Simulation summary

formula	space group	system	functional	average nearest-neighbour interatomic distance [Å]	separation of the film's two opposite outermost atomic planes [Å]	minimum interatomic distance [Å]
rock-salt ScSb	Fm-3m	(001) surface, 11.5 Å film	DFT (LDA)	2.838	8.891	2.797
Ruddlesden–Popper KLaTiO₄ (100)	-	film 3.8 angstroms in thickness	DFT-PBEsol	2.057	4.181	1.713
rhombohedral aluminum carbide (101̄1)	#166	film 5.8 angstroms in thickness	DFT-PBE	1.938	4.052	1.875
YScIn₂N₄ (010)	#12	film 8.3 angstroms in thickness	DFT-PBEsol	2.213	6.689	2.089
CuPt-ordered InAlP2	R3m	(11-20) surface, 8.1 Å film	DFT-PBE	2.405	6.827	2.346
SnSi3C4	R3m	(11-20) surface, 4.8 Å film	DFT-PBE	1.864	3.807	1.787
MnFePdNi (100)	#40	film 8.6 angstroms in thickness	DFT-PBE	2.481	6.825	2.421
La₂ScAlO₆ (112̄0)	#148	film 11.1 angstroms in thickness	DFT-PBEsol	2.001	10.26	1.823
NbPt₂ (010)	#71	film 4.0 angstroms in thickness	DFT-PBEsol	2.658	2.749	2.658
rock-salt ZrN	Fm-3m	(001) surface, 18.2 Å film	DFT-PBEsol	2.241	16.06	2.150
ordered PtGe₀.₅Si₀.₅ (010)	#26	film 6.1 angstroms in thickness	DFT-PBE	2.386	4.512	2.328
PbFCl-type zirconium oxysulfide (100)	-	film 3.6 angstroms in thickness	DFT-PBE	2.263	2.922	2.106
KNa2AsO4	I-42m	(100) surface, 5.7 Å film	DFT-r2SCAN	1.933	4.546	1.672
PdSe2	Pa-3	(001) surface, 6.3 Å film	DFT-PBE	2.490	4.837	2.460
Ti2GaAl	Pmmm	(110) surface, 6.9 Å film	DFT-PBEsol	2.730	4.777	2.701
PtPdSi	I-4m2	(100) surface, 6.1 Å film	DFT-PBE	2.427	4.010	2.414